DFT results

When NaAg3Al2B2S8 (C2, No. 5) is calculated with PBEsol (remark: doubtful: the cell and its end members may not have kept one structure), the energy of mixing from Ag2AlBS4 and Na2AlBS4 in the I-4 structure is 22.99 meV/atom.